DFT results

a C dangling bond (backed by three C, a C on a Si site of the top layer) with As in place of the C near the interface of SiO2 on the polar faces of 4H-SiC (model 4), 1.1 Å into the 4H-SiC from interface 1, the Si face, (0001), of 4H-SiC against SiO2; HSE (remark: one site in one model; not checked against measurements); passivation reaction energy (negative if exothermic) exchanging atoms with grey As and graphite (Fermi level at mid-gap of 4H-SiC) -2.45 eV